First-principles data

Si(001)/SiO2 system, Si dangling bond (backed by three Si, a model of the Pb1 centre) near the interface, 0.6 Å into the Si from interface 2, total charge 0, reaction: Si-H + H2S → Si-SH + H2; HSE06 + transition-state theory with a kT/h prefactor (remark: one path at one site in one model; not checked against measurements); log10 of the ZPE-corrected reverse rate constant in s⁻¹ at 125 °C: -10.7; log10 of the ZPE-corrected reverse rate constant in s⁻¹ at 400 °C: -0.8
a Ge dangling bond (backed by two Ge and one O) near the interface of Al2O3 on Ge(001), 0.3 Å into the Ge from interface 2, the lower (001) face of Ge against Al2O3, total charge 0, reaction: Ge-H → bare Ge + H on a nearby anion; r2SCAN + transition-state theory with a kT/h prefactor (remark: one path at one site in one model; the products have a lower arrangement; not checked against measurements); log10 of the ZPE-corrected reverse rate constant in s⁻¹ at 125 °C: 9.9; log10 of the ZPE-corrected reverse rate constant in s⁻¹ at 400 °C: 11.4
GeO2/Ge(001) interface with a nearby oxygen vacancy, 2.1 Å into the amorphous GeO2 from interface 1, total charge 0, reaction: Ge-Ge + HF → Ge-F + H-Ge; RPBE + transition-state theory with a kT/h prefactor (remark: one path at one site in one model; not checked against measurements); log10 of the ZPE-corrected reverse rate constant in s⁻¹ at 125 °C: -4.6; log10 of the ZPE-corrected reverse rate constant in s⁻¹ at 400 °C: 2.8
three-coordinated Si defect (2 × Si, 1 × O neighbors) near the interface of Si(001) with HfO2, 0.4 Å into the Si from interface 1, the upper (001) face of Si against HfO2, total charge 0, reaction: Si-H → bare Si + H in a nearby bond; HISS + transition-state theory with a kT/h prefactor (remark: one path at one site in one model; the products have a lower arrangement; the same calculation in HSE06 missed its lab check); log10 of the ZPE-corrected reverse rate constant in s⁻¹ at 125 °C: 10.2; log10 of the ZPE-corrected reverse rate constant in s⁻¹ at 400 °C: 11.6